First-principles data

monoclinic As2Se3, Si-for-Se substitution, 4e position, CN = 2 (As), average neighbour distance 2.43 Å by r²SCAN+rVV10 → μ_Si in the PAW sphere at defect charge state q = -1 0.01 Bohr magnetons